Simulation summary

[r²SCAN+rVV10] monoclinic Zn2PbRb2Se4 (C2/m): electrons per atom (filled shells, Rb 4p) = 6.0, band centre from the valence band top (filled shells, Rb 4p) = -11.24 eV, electrons per atom (filled shells, Pb 6s) = 2.0, band centre from the valence band top (filled shells, Pb 6s) = -7.06 eV, electrons per atom (filled shells, Pb 6p) = 1.6, electrons per atom (filled shells, Zn 3d) = 10
[r²SCAN+rVV10] triclinic C31H34Co3O6P3 (P1): electrons per atom (filled shells, Co 3d) = 7.8, band centre from the valence band top (filled shells, Co 3d) = -1.80 eV, electrons per atom (filled shells, H 1s) = 0.6, band centre from the valence band top (filled shells, H 1s) = -6.05 eV, electrons per atom (filled shells, C 2p) = 2.9, band centre from the valence band top (filled shells, C 2p) = -5.36 eV
[DFT-r2SCAN] hexagonal Ir6SrSiAs3 (P-6m2): electrons per atom (filled shells, Ir 5d) = 8.0, band centre from the Fermi level (filled shells, Ir 5d) = -3.53 eV, electrons per atom (filled shells, Si 3p) = 2.8, band centre from the Fermi level (filled shells, Si 3p) = -5.96 eV, electrons per atom (filled shells, As 4s) = 1.6, band centre from the Fermi level (filled shells, As 4s) = -12.67 eV
[r²SCAN+rVV10] UIClF (R3m): electrons per atom (filled shells, U 6d) = 1.2, band centre from the valence band top (filled shells, U 6d) = -5.28 eV, electrons per atom (filled shells, U 5f) = 3.2, band centre from the valence band top (filled shells, U 5f) = -0.12 eV, electrons per atom (filled shells, I 5p) = 5.2, band centre from the valence band top (filled shells, I 5p) = -3.23 eV